Computed values

## Ti4O5 (space group I4/m)
TM results
cell volume per atom: 10.1 Å³ per atom

## Sr2AlO3H (space group I4mm), +3% (110) biaxial strain, out-of-plane dimension fixed
PBEsol results
mean biaxial stress (tension positive): 6.460 GPa

## TaMo3 (space group P4/mmm)
PBEsol results
remark: without LO-TO splitting
top zone-centre optical mode: 256 cm⁻¹

## YSi2NbO8 (space group I-4)
r²SCAN results
remark: doubtful
m_e*: 5.78 m_0